Task: estimate the r²SCAN result for akimotoite (MgSiO3) (R-3).
Answer: G 134 GPa and E-modulus 333 GPa
Measurements on it find a shear modulus of 132 GPa (ilmenite structure, 298 K, isotropic average). Measurements on MgSiO3 (phase not stated) find a Young's modulus of 90 GPa (ceramic).

Q: What does r²SCAN give for Au14Pd2Ta3Ti9C8 (P-3m1, No. 164)?
A: The G is 70 GPa and the E-modulus is 185 GPa.

Q: What does r²SCAN give for Cu3Er3Sb4 (I-43d, No. 220)?
A: The G is 56 GPa and the E-modulus is 138 GPa.

Task: estimate the r²SCAN result for PtNiP6 (C2/m, No. 12).
Answer: G 85 GPa and E-modulus 208 GPa

Task: estimate the r2SCAN+rVV10 result for NdCsSe2 (P63/mmc, No. 194).
Answer: G 22 GPa and E-modulus 55 GPa

Task: estimate the r²SCAN result for Sc6Al2O (Fm-3m).
Answer: G 44 GPa and E-modulus 112 GPa

Q: What does GGA-PBEsol give for Al2In4Zr8NaN4 (Pmm2, No. 25)?
A: The G is 36 GPa and the E-modulus is 91 GPa.

Task: estimate the r2SCAN+rVV10 result for Ga2TeSe (P63mc, No. 186).
Answer: G 18 GPa and E-modulus 44 GPa

Q: What does r²SCAN give for Sc3NiO6 (P-1, No. 2)?
A: The G is 75 GPa and the E-modulus is 197 GPa.

Task: estimate the r²SCAN result for Hf4MgN2S4 (P2/m, No. 10).
Answer: G 70 GPa and E-modulus 173 GPa

Q: What does r2SCAN+D4 give for Ge2P2Se6 (P21/c, No. 14)?
A: The G is 12 GPa and the E-modulus is 29 GPa.

Q: What does r²SCAN give for Ti12Si17As7 (Amm2, No. 38)?
A: The G is 105 GPa and the E-modulus is 251 GPa.

Q: What does r2SCAN+rVV10 give for ScHgIO6 (P-31c, No. 163)?
A: The G is 26 GPa and the E-modulus is 73 GPa.

Task: estimate the GGA-PBEsol result for Be13Ba (Fm-3c, No. 226).
Answer: G 98 GPa and E-modulus 218 GPa

Q: What does r²SCAN give for Sn4GaMg2Cu9Te16 (P-4, No. 81)?
A: The G is 21 GPa and the E-modulus is 54 GPa.

Task: estimate the r2SCAN+rVV10 result for SnGe4Si3 (Amm2, No. 38).
Answer: G 54 GPa and E-modulus 131 GPa

Task: estimate the r²SCAN result for TcNaO3 (Pn-3, No. 201).
Answer: G 36 GPa and E-modulus 95 GPa

Task: estimate the r2SCAN+D4 result for LiUO3Br (Imma).
Answer: G 16 GPa and E-modulus 42 GPa

Task: estimate the r²SCAN result for Al2SrO4 (Pnma, No. 62).
Answer: G 111 GPa and E-modulus 277 GPa

Q: What does r²SCAN give for Sc6As5Se (P-6m2, No. 187)?
A: The G is 61 GPa and the E-modulus is 149 GPa.

Q: What does r2SCAN+U give for SnNi16Si7O32 (P-43m, No. 215)?
A: The G is 100 GPa and the E-modulus is 259 GPa.

Task: estimate the r²SCAN result for Al2Be3Si6O18 beryl.
Answer: G 79 GPa and E-modulus 208 GPa
As measured, Al2Be3Si6O18 (P6/mcc) has a shear modulus of 78.8 GPa (beryl, single crystal, 298 K).

Task: estimate the r²SCAN result for GeSi7 (Pmma, No. 51).
Answer: G 67 GPa and E-modulus 163 GPa

Q: What does r²SCAN give for La2NiSi (Pmmn)?
A: The G is 26 GPa and the E-modulus is 68 GPa.

Task: estimate the r²SCAN result for MoTiC2 (R-3m, No. 166).
Answer: G 219 GPa and E-modulus 531 GPa

Task: estimate the r²SCAN result for Pt7NiBa8Si8 (R3, No. 146).
Answer: G 32 GPa and E-modulus 84 GPa

Q: What does r2SCAN+rVV10 give for Ba5Sb2P (C2/c, No. 15)?
A: The G is 13 GPa and the E-modulus is 33 GPa.

Q: What does r2SCAN+rVV10 give for Ba5B3O9Br (Pnma, No. 62)?
A: The G is 26 GPa and the E-modulus is 68 GPa.

Task: estimate the r²SCAN result for W5TiGe2 (Pmma, No. 51).
Answer: G 119 GPa and E-modulus 305 GPa

Q: What does r²SCAN give for ScCsO2 (P63/mmc, No. 194)?
A: The G is 54 GPa and the E-modulus is 138 GPa.

Q: What does r2SCAN+rVV10 give for CsNi12Ge4Te8 (P-6m2)?
A: The G is 11 GPa and the E-modulus is 29 GPa.

Task: estimate the r²SCAN result for AlReWSi (P4/nmm, No. 129).
Answer: G 173 GPa and E-modulus 421 GPa